At the harmonic transition-state theory on r²SCAN+rVV10//rev-vdW-DF2 level, the reaction SiCl2CH3* → SiClCH3* + Cl* on Si-terminated C54-TiSi2(111) (remark: the same calculation in rev-vdW-DF2 missed its lab check on barriers) shows a log10(k<sub>f</sub>/s⁻¹) at 200 °C of 11.0, a log10(k<sub>f</sub>/s⁻¹) at 300 °C of 11.3, a log10(k<sub>f</sub>/s⁻¹) at 400 °C of 11.5 and a log10 k<sub>b</sub> (s⁻¹ per site, unit coverages) at 300 °C of 11.2.
According to harmonic transition-state theory on r²SCAN+rVV10//rev-vdW-DF2, the reaction ring-C6* → chain-C6* on Ni-terminated δ-Ni2Si(100) (axes b < a < c) (chain-C6: a chain of bare carbon atoms, ring-C6: a ring of bare carbon atoms) (remark: the same calculation in rev-vdW-DF2 missed its lab check on barriers) has a log10(k<sub>f</sub>/s⁻¹) at 200 °C of 10.5, a log10(k<sub>f</sub>/s⁻¹) at 300 °C of 11.0, a log10(k<sub>f</sub>/s⁻¹) at 400 °C of 11.3 and a log10(k<sub>rev</sub>/s⁻¹) at 300 °C of -4.8.
At the harmonic transition-state theory on r²SCAN+rVV10//rev-vdW-DF2 level, the dissociation of adsorbed AlH(CH<sub>3</sub>)<sub>2</sub>Cl into adsorbed Al(CH<sub>3</sub>)<sub>2</sub>Cl and H on the Al/Rh-terminated RhAl(110) surface (remark: the same calculation in rev-vdW-DF2 missed its lab check on barriers; a bond is so stretched that an adsorbate may be little more than its pieces) shows a log10(k<sub>f</sub>/s⁻¹) at 200 °C of 12.7, a log10(k<sub>f</sub>/s⁻¹) at 300 °C of 12.7 and a log10(k<sub>f</sub>/s⁻¹) at 400 °C of 12.8.
According to harmonic transition-state theory on rev-vdW-DF2, the reaction MoO(acac)2(OH)* → MoO2(acac)2* + H* on Mo(321) (acac: acetylacetonate) (remark: this method missed its lab check on barriers) has a log10(k<sub>f</sub>/s⁻¹) at 200 °C of 5.6, a log10(k<sub>f</sub>/s⁻¹) at 300 °C of 7.0 and a log10(k<sub>f</sub>/s⁻¹) at 400 °C of 7.9.
According to harmonic transition-state theory on optB88-vdW//rev-vdW-DF2, the dissociation of adsorbed HCOO into adsorbed CO<sub>2</sub> and H on Ru(10-11) (remark: the same calculation in rev-vdW-DF2 missed its lab check on barriers) has a log10(k<sub>f</sub>/s⁻¹) at 200 °C of 6.4, a log10(k<sub>f</sub>/s⁻¹) at 300 °C of 7.5, a log10(k<sub>f</sub>/s⁻¹) at 400 °C of 8.2 and a log10 k<sub>b</sub> (s⁻¹ per site, unit coverages) at 300 °C of 7.5.
At the harmonic transition-state theory on optB88-vdW//rev-vdW-DF2 level, the dissociation of adsorbed Ti(NH<sub>2</sub>)Br<sub>4</sub> into adsorbed Ti(NH)Br<sub>4</sub> and H on the N/Ti-terminated TiN(100) surface (remark: the same calculation in rev-vdW-DF2 missed its lab check on barriers) shows a log10(k<sub>f</sub>/s⁻¹) at 200 °C of 0.2, a log10(k<sub>f</sub>/s⁻¹) at 300 °C of 2.4, a log10(k<sub>f</sub>/s⁻¹) at 400 °C of 3.9 and a log10 k<sub>b</sub> (s⁻¹ per site, unit coverages) at 300 °C of 6.9.
At the harmonic transition-state theory on RPBE//rev-vdW-DF2 level, the dissociation of adsorbed CH<sub>3</sub>NCH<sub>2</sub> into adsorbed CH<sub>3</sub>NCH and H on Cu(111) shows a log10(k<sub>f</sub>/s⁻¹) at 200 °C of 0.9, a log10(k<sub>f</sub>/s⁻¹) at 300 °C of 2.9, a log10(k<sub>f</sub>/s⁻¹) at 400 °C of 4.4, a log10 k<sub>b</sub> (s⁻¹ per site, unit coverages) at 300 °C of 7.1 and a log₁₀ of the surface reaction probability per collision from the gas phase at 300 °C of -13.8.
At the harmonic transition-state theory on r²SCAN+rVV10//rev-vdW-DF2 level, the dissociation of adsorbed CH<sub>2</sub>NCH into adsorbed CH<sub>2</sub>NC and H on the Ni/Si-terminated NiSi(111) surface (remark: the same calculation in rev-vdW-DF2 missed its lab check on barriers) shows a log10(k<sub>f</sub>/s⁻¹) at 200 °C of 3.5, a log10(k<sub>f</sub>/s⁻¹) at 300 °C of 5.2, a log10(k<sub>f</sub>/s⁻¹) at 400 °C of 6.5 and a log10 k<sub>b</sub> (s⁻¹ per site, unit coverages) at 300 °C of 4.6.
At the harmonic transition-state theory on rev-vdW-DF2 level, the step Al(acac)I2_ads → AlI<sub>2</sub>_ads + acac_ads on the Al/Ir-terminated IrAl(110) slab (acac: acetylacetonate) (remark: this method missed its lab check on barriers; the barrier may be far too high, as the path may not begin at the reactant's lowest pose; DFT didn't follow the whole path) shows a log10(k<sub>f</sub>/s⁻¹) at 200 °C of 2.6, a log10(k<sub>f</sub>/s⁻¹) at 300 °C of 4.4, a log10(k<sub>f</sub>/s⁻¹) at 400 °C of 5.7, a log10 k<sub>b</sub> (s⁻¹ per site, unit coverages) at 300 °C of 9.8 and a log₁₀ of the surface reaction probability per collision from the gas phase at 300 °C of 0.0.
At the harmonic transition-state theory on r²SCAN+rVV10//rev-vdW-DF2 level, Cl transfer to the surface (SiH<sub>3</sub>Cl* → SiH<sub>3</sub>* + Cl*) on the Si-terminated (112) slab of tetragonal MoSi<sub>2</sub> with a preadsorbed O layer of 12.1 atoms nm⁻² (A = 1.24 nm²) (remark: the same calculation in rev-vdW-DF2 missed its lab check on clean surfaces' barriers; the surface itself rearranges; the layer has a lower arrangement that the search missed; may include a further rebuilding of the surface) shows a log10(k<sub>f</sub>/s⁻¹) at 200 °C of -1.4, a log10(k<sub>f</sub>/s⁻¹) at 300 °C of 1.0, a log10(k<sub>f</sub>/s⁻¹) at 400 °C of 2.7 and a log10 k<sub>b</sub> (s⁻¹ per site, unit coverages) at 300 °C of 0.5.
At the harmonic transition-state theory on r²SCAN+rVV10//rev-vdW-DF2 level, the dissociation of adsorbed CH<sub>3</sub>NC(CH<sub>3</sub>)NCH into adsorbed CH<sub>2</sub>NC(CH<sub>3</sub>)NCH and H on the Al/Co-terminated CoAl(110) surface (remark: the same calculation in rev-vdW-DF2 missed its lab check on barriers; the slab's lower magnetic state isn't used) shows a log10(k<sub>f</sub>/s⁻¹) at 200 °C of 7.1, a log10(k<sub>f</sub>/s⁻¹) at 300 °C of 8.0, a log10(k<sub>f</sub>/s⁻¹) at 400 °C of 8.6 and a log10 k<sub>b</sub> (s⁻¹ per site, unit coverages) at 300 °C of 4.3.
According to harmonic transition-state theory on RPBE//rev-vdW-DF2, TaNBr* decomposition to TaBr* + N* on the N termination of ε-TaN(10-11) (remark: the saddle has no imaginary mode on a rigid slab) has a log10(k<sub>f</sub>/s⁻¹) at 200 °C of -1.4, a log10(k<sub>f</sub>/s⁻¹) at 300 °C of 1.1, a log10(k<sub>f</sub>/s⁻¹) at 400 °C of 2.9 and a log10 k<sub>b</sub> (s⁻¹ per site, unit coverages) at 300 °C of 8.3.
According to harmonic transition-state theory on rev-vdW-DF2, the reaction hfac* + O* → CF3C(O)CC(CF3)O* + OH* on Rh(211) (hfac: hexafluoroacetylacetonate) (remark: this method missed its lab check on barriers; the barrier may be too low, as DFT didn't follow the whole path) has a log10 of the site-normalized forward rate constant in s⁻¹ at unit coverages, 200 °C of 0.4, a log10 of the site-normalized forward rate constant in s⁻¹ at unit coverages, 300 °C of 2.7, a log10 of the site-normalized forward rate constant in s⁻¹ at unit coverages, 400 °C of 4.4 and a log10 k<sub>b</sub> (s⁻¹ per site, unit coverages) at 300 °C of 4.2.
According to harmonic transition-state theory on optB88-vdW//rev-vdW-DF2, the carbon-depositing step CCHCHC* → CHCHC* + C* on the (111) face of iridium (remark: the same calculation in rev-vdW-DF2 missed its lab check on barriers) has a log10(k<sub>f</sub>/s⁻¹) at 200 °C of -4.0, a log10(k<sub>f</sub>/s⁻¹) at 300 °C of -0.9, a log10(k<sub>f</sub>/s⁻¹) at 400 °C of 1.2 and a log10 k<sub>b</sub> (s⁻¹ per site, unit coverages) at 300 °C of 3.3.
At the harmonic transition-state theory on optB88-vdW//rev-vdW-DF2 level, the reaction N(CH3)2* → CH3NCH2* + H* on Mo/N-terminated β-Mo2N(001) (remark: the same calculation in rev-vdW-DF2 missed its lab check on barriers) shows a log10(k<sub>f</sub>/s⁻¹) at 200 °C of 8.0, a log10(k<sub>f</sub>/s⁻¹) at 300 °C of 8.8, a log10(k<sub>f</sub>/s⁻¹) at 400 °C of 9.3 and a log10 k<sub>b</sub> (s⁻¹ per site, unit coverages) at 300 °C of 2.7.
According to harmonic transition-state theory on optB88-vdW//rev-vdW-DF2, the reaction Al(CH3CH(CH2)CH3)2* + ScCp2Cl* → Al(CH3CH(CH2)CH3)2Cl* + ScCp2* on Al/Sc-terminated Al3Sc(111) (remark: the same calculation in rev-vdW-DF2 missed its lab check on barriers) has a log10 of the site-normalized forward rate constant in s⁻¹ at unit coverages, 200 °C of 7.7, a log10 of the site-normalized forward rate constant in s⁻¹ at unit coverages, 300 °C of 8.6, a log10 of the site-normalized forward rate constant in s⁻¹ at unit coverages, 400 °C of 9.2 and a log10 k<sub>b</sub> (s⁻¹ per site, unit coverages) at 300 °C of 10.4.
At the harmonic transition-state theory on r²SCAN+rVV10//rev-vdW-DF2 level, the reaction CH2CH* → CH2C* + H* on Al/Ni-terminated NiAl(110) (remark: the same calculation in rev-vdW-DF2 missed its lab check on barriers) shows a log10(k<sub>f</sub>/s⁻¹) at 200 °C of 8.8, a log10(k<sub>f</sub>/s⁻¹) at 300 °C of 9.6, a log10(k<sub>f</sub>/s⁻¹) at 400 °C of 10.2 and a log10 k<sub>b</sub> (s⁻¹ per site, unit coverages) at 300 °C of 7.4.
According to harmonic transition-state theory on rev-vdW-DF2, loss of one F atom from adsorbed SiF<sub>3</sub>I to the surface, forming SiF<sub>2</sub>I* and F*, on Si-terminated TaSi<sub>2</sub>(10-12) (remark: this method missed its lab check on barriers; a lower path, on which other bonds change too, may exist) has a log10(k<sub>f</sub>/s⁻¹) at 200 °C of 3.9, a log10(k<sub>f</sub>/s⁻¹) at 300 °C of 5.4, a log10(k<sub>f</sub>/s⁻¹) at 400 °C of 6.4, a log10 k<sub>b</sub> (s⁻¹ per site, unit coverages) at 300 °C of -0.3 and a log₁₀ of the surface reaction probability per collision from the gas phase at 300 °C of -8.2.
At the harmonic transition-state theory on RPBE//rev-vdW-DF2 level, the cyclo[CH(SiH<sub>2</sub>)CHCHCHCH](a) → Cp(a) + SiH<sub>2</sub>(a) step on a NiSi<sub>2</sub>(111) slab with Si termination shows a log10(k<sub>f</sub>/s⁻¹) at 200 °C of 2.9, a log10(k<sub>f</sub>/s⁻¹) at 300 °C of 5.0, a log10(k<sub>f</sub>/s⁻¹) at 400 °C of 6.5 and a log10 k<sub>b</sub> (s⁻¹ per site, unit coverages) at 300 °C of 4.7.
According to harmonic transition-state theory on rev-vdW-DF2, H* + RuCl4* → HCl* + RuCl3* on Ru/Si-terminated CsCl-type RuSi(110) (remark: this method missed its lab check on barriers; only an estimate, as no saddle converged) has a log10 of the site-normalized forward rate constant in s⁻¹ at unit coverages, 200 °C of 2.3, a log10 of the site-normalized forward rate constant in s⁻¹ at unit coverages, 300 °C of 4.3, a log10 of the site-normalized forward rate constant in s⁻¹ at unit coverages, 400 °C of 5.8 and a log10 k<sub>b</sub> (s⁻¹ per site, unit coverages) at 300 °C of 10.0.
At the harmonic transition-state theory on optB88-vdW//rev-vdW-DF2 level, the reaction star-C4* → CCC* + C* on Si-terminated IrSi(011) (axes b < a < c) (star-C4: three bare carbon atoms around a fourth) (remark: the same calculation in rev-vdW-DF2 missed its lab check on barriers) shows a log10(k<sub>f</sub>/s⁻¹) at 200 °C of 1.5, a log10(k<sub>f</sub>/s⁻¹) at 300 °C of 3.6, a log10(k<sub>f</sub>/s⁻¹) at 400 °C of 5.1 and a log10 k<sub>b</sub> (s⁻¹ per site, unit coverages) at 300 °C of 6.1.
According to harmonic transition-state theory on rev-vdW-DF2, the reaction Ta((CH3)3CN)* → Ta(CH3C(CH2)(CH3)N)* + H* on Al-terminated Al3Ta(110) (remark: this method missed its lab check on barriers; the barrier may be too low, as DFT didn't follow the whole path) has a log10(k<sub>f</sub>/s⁻¹) at 200 °C of 4.3, a log10(k<sub>f</sub>/s⁻¹) at 300 °C of 5.7, a log10(k<sub>f</sub>/s⁻¹) at 400 °C of 6.6 and a log10 k<sub>b</sub> (s⁻¹ per site, unit coverages) at 300 °C of 10.4.
At the harmonic transition-state theory on r²SCAN+rVV10//rev-vdW-DF2 level, the elementary step *SiH<sub>4</sub> + *Cl → *SiH<sub>3</sub> + *HCl on the Si-terminated (011) surface of PtSi (b < a < c setting) (remark: the same calculation in rev-vdW-DF2 missed its lab check on barriers; a lower path, on which other bonds change too, may exist) shows a log10 of the site-normalized forward rate constant in s⁻¹ at unit coverages, 200 °C of -2.1, a log10 of the site-normalized forward rate constant in s⁻¹ at unit coverages, 300 °C of 0.3, a log10 of the site-normalized forward rate constant in s⁻¹ at unit coverages, 400 °C of 2.0 and a log10 k<sub>b</sub> (s⁻¹ per site, unit coverages) at 300 °C of 6.0.